formula, system, theory, remark, E − 0.5 E(perovskite BaTiO3) − 0.5 E(perovskite CaTiO3) [meV per formula unit]
BaTiO3–CaTiO3 perovskite superlattice with (111) orientation, "repeating sequence of 2 then 2 cation planes, unstressed cell", HSE06 on r2SCAN+rVV10 geometries, not checked against measurements, 163.9